Computed values

| Crystal | System | Functional | Remark | BE(N 1s) relative to E_vac of the surface prior to adsorption (single-line experimental calibration) [eV] |
|---|---|---|---|---|
| α-quartz SiO2(10-10) with 7.6 vicinal silanols per nm² | N atom (in C2H8N, which has no bond to the surface; bonded to 2 H and 2 C; donating 2 H bonds to O) of reacted HNMe2 (turned into C2H8N (with H from the slab, with no bond to the surface)), coverage 0.76 per nm² | PBEsol ΔSCF on r2SCAN+rVV10 geometries | its lab check passed, but had no case like this; other products may be lower | 407.08 |
| monoclinic HfO₂(-111) fluorinated to 18.3 F atoms/nm² | N atom (bonded to 2 C and Hf, and to Hf of the surface) of intact adsorbed Hf(NEtMe)4, adsorbed at a surface density of 0.76 × 10¹⁴ per cm² | PBEsol ΔSCF on r2SCAN+rVV10 geometries | its lab check passed, but had no case like this; the surface is metastable, as it has a lower form; a bond of the surface opens | 405.15 |